HfPd7P2 in I4/mmm / r2SCAN meta-GGA / minimum Pd–P interatomic distance 2.44 angstrom / minimum Hf–Pd interatomic distance 2.83 angstrom / Pd–Pd nearest-neighbor distance 2.83 angstrom
La4O4Te3 in Amm2 / r2SCAN meta-GGA / ΔE_f -2.95 eV per atom
VPO4 in Pnma / r²SCAN+SOC / orbital moment μ_L of V for b-axis magnetisation -0.032 μ_B / μ_orb of V (spins ∥ a) -0.037 μ_B
Fe2Pd2Pt in Immm / r2SCAN meta-GGA / ΔE_f -0.22 eV per atom